DFT results

gallium zinc oxide (amorphous, 1 Ga per 2 Zn), Zn atom (bonded to 4 O; 3.61 Å from the defect) at interstitial H (charge -1; as a hydroxyl; nearest metals Ga at 2.3 Å, Ga at 2.5 Å, Ga at 2.5 Å, Zn at 3.0 Å and Zn at 3.5 Å) by DFT (r2SCAN) (remark: such values missed their lab check; a learned potential made the glass; metals trap two of the electrons, and in HSE06 such forms are almost never as stable as charge +1) => QCC C_Q for Zn-67 -13.7 MHz, η (EFG) 0.32
non-crystalline In–Ga–Zn oxide with [In]:[Ga]:[Zn] = 5:1:6, Zn atom (bonded to 4 O at 1.89 to 2.08 Å), defect-free, quenched sample 6 by LAK on r2SCAN geometries (remark: such values missed their lab check; a learned potential made the glass) => QCC C_Q for Zn-67 17.9 MHz
non-crystalline In–Ga–Zn oxide with [In]:[Ga]:[Zn] = 3:2:1, Zn atom (neighbours O at 1.88, 1.92, 2.12 and 2.16 Å; nearest metal Ga at 3.04 Å; 2.79 Å from the defect) at interstitial H (charge +1; as a hydroxyl; nearest metals In at 2.5 Å, Zn at 2.5 Å, Zn at 2.8 Å, In at 2.9 Å and In at 3.0 Å) by LAK on r2SCAN geometries (remark: such values missed their lab check; a learned potential made the glass) => QCC C_Q for Zn-67 54.7 MHz, η (EFG) 0.62
indium zinc oxide (amorphous, 1 In per 1 Zn), Zn atom (bonded to 4 O at 1.97 to 2.15 Å), defect-free, quenched sample 6 by r2SCAN with semicore states (remark: such values missed their lab check; a learned potential made the glass) => QCC C_Q for Zn-67 22.7 MHz
non-crystalline In–Ga–Zn oxide with [In]:[Ga]:[Zn] = 1:1:4, Zn atom (bonded to 4 O at 1.95 to 2.05 Å) (the 3rd highest in coupling of 3 such), defect-free, quenched sample 5 by LAK on r2SCAN geometries (remark: such values missed their lab check; a learned potential made the glass) => QCC C_Q for Zn-67 -16.0 MHz
amorphous In-Ga-Zn oxide (In:Ga:Zn = 2:1:2), Zn atom (bonded to 4 O; 2.55 Å from the defect) at interstitial H (charge +1; as a hydroxyl; nearest metals Zn at 2.5 Å, Ga at 2.5 Å, Zn at 2.5 Å, In at 2.7 Å and In at 2.7 Å) by DFT (r2SCAN) (remark: such values missed their lab check; a learned potential made the glass; includes a lasting rearrangement of the glass) => QCC C_Q for Zn-67 -23.9 MHz, η (EFG) 0.86
amorphous Ga-Zn oxide (Ga:Zn = 1:5), Zn atom (bonded to 4 O; 2.60 Å from the defect) at an O vacancy (charge 0; the missing O was bonded to 2 Ga and 1 Zn; nearest metals Ga at 1.3 Å, Ga at 1.5 Å, Zn at 2.6 Å, Zn at 3.1 Å and Zn at 3.1 Å) by LAK on r2SCAN geometries (remark: such values missed their lab check; a learned potential made the glass) => QCC C_Q for Zn-67 -19.9 MHz
non-crystalline In–Ga–Zn oxide with [In]:[Ga]:[Zn] = 1:3:6, Zn atom (bonded to 5 O; 3.70 Å from the defect) at interstitial H (charge -1; as H on metal; nearest metals Zn at 1.6 Å, In at 2.2 Å, Zn at 2.6 Å, Ga at 2.7 Å and Ga at 3.1 Å) by DFT (r2SCAN) (remark: such values missed their lab check; a learned potential made the glass; usually not the lowest form at this charge; includes a lasting rearrangement of the glass) => QCC C_Q for Zn-67 12.7 MHz, η (EFG) 0.28